DFT results

crystal	symmetry	system	method	calculated largest gap near E_F [eV]	calculated E_LUMO − E_HOMO [eV]	cell spin magnetic moment [Bohr magnetons]	highest spin moment of any atom [Bohr magnetons]
MgS2O7	P-1	Au substituting for Mg (site 1 of 2), 1 in 4	hybrid DFT (HSE06)	3.110	2.737	1	0.655